First-principles data

formula, space group, method, result
YMg2, #139, LDA, elastic constant C13 38.62 GPa; elastic constant C33 55.74 GPa; elastic constant C44 43.10 GPa; Poisson's ratio (Hill average) 0.275; longitudinal speed of sound in a polycrystal 4.847 km/s; transverse speed of sound in a polycrystal 2.699 km/s
Ga2TeS, P63mc, LDA, elastic constant C13 12.63 GPa; elastic constant C33 37.54 GPa; elastic constant C44 9.44 GPa; Poisson's ratio (Hill average) 0.256